DFT results

Formula  Space group  Case  Functional  Result
fluorite-type cobalt disilicide  -  (110) biaxial strain, ε_∥ = +1.6%, ε_⊥ = 0  DFT-LDA  DOS near E_F (about ±0.2 eV) 0.347 states/eV per atom; average Fermi velocity 7.404 10⁵ m/s; E_strain 8.669 meV/atom; mean biaxial stress (tension positive) 6.814 GPa
Cd₂AsCl  P3m1  -  GGA-PBE  volume 30.8 Å3/atom
double perovskite dicesium sodium yttrium hexachloride  -  -  DFT-LDA  mean clamped-ion dielectric constant 2.889; isotropically averaged refractive index n(λ → ∞) 1.700; n_e − n_o 0.000
TiNbCo₄Al₂  P4/mmm  -  AM05  DOS near E_F (about ±0.2 eV) 0.616 states/eV per atom; DOS spin polarization near E_F 44.27 %; largest single-site spin moment (m_max) 0.747 Bohr magnetons
Fe2TiO5  Cmc21  +3% uniaxial strain along [100], other dimensions held  PET-OMat-S (machine-learned potential)  E_strain 8.275 meV/atom; uniaxial tensile stress (negative in compression) 7.185 GPa
Ru₄PbSi₃  R3  -  GGA-PBE  volume 15.0 Å3/atom
TaWS₄  -  nanosheet, uniaxially strained in-plane by +1.5%, normal to a shortest lattice vector  GGA-PBEsol  transverse in-plane strain ε_trans -0.359 %
Nb₃CN₂  Pmmn  -3% equibiaxial strain in (001)  PET-OMAD-S (machine-learned potential)  E_strain 31.93 meV/atom; mean biaxial stress (tension positive) -16.29 GPa